DFT results

formula & symmetry & case & theory & remark & result \\
\hline
Mg4CdZnS6 & No. 10 & at 4 GPa & SevenNet-l3i5 (machine-learned potential) & - & volume 17.4 A^3/atom \\
niobium diarsenide (NbAs2) & No. 12 & C2 starting geometry & MACE-MPA-0 (machine-learned potential) & - & Debye temperature from elastic wave velocities 402.7 K \\
KCN5O2 & No. 9 & -0.5% biaxial strain parallel to (001) & HSE06 hybrid DFT & - & theoretical Eg (direct) 4.343 eV; E_strained − E_unstrained 0.164 meV atom⁻¹; average of the two in-plane principal stresses (tension taken as positive) -0.085 GPa \\
BaSr3SeTe3 & No. 38 & -1% biaxial strain parallel to (010) & HSE06 hybrid DFT & - & theoretical Eg (direct) 2.418 eV; orientationally averaged effective hole mass (harmonic average) 0.388 m_e; E_strained − E_unstrained 2.245 meV atom⁻¹; average of the two in-plane principal stresses (tension taken as positive) -0.965 GPa \\
Ba2MnP2O8 & No. 12 & -1.6% biaxial strain parallel to (001) & HISS & - & total magnetic moment per atom 0.38 Bohr magnetons per atom \\
copper(I) tetracyanoborate (CuBC4N4) & No. 215 & - & DFT (PBEsol) & - & theoretical energy gap 3.30 eV \\
Cu2InAlSe4 & Aem2 & - & r2SCAN meta-GGA & - & volume 23.1 A^3/atom \\
PuIn3 & No. 123 & +2.4% biaxial strain parallel to (001) & DFT (PBEsol) & not the ground state & volume 24.6 A^3/atom \\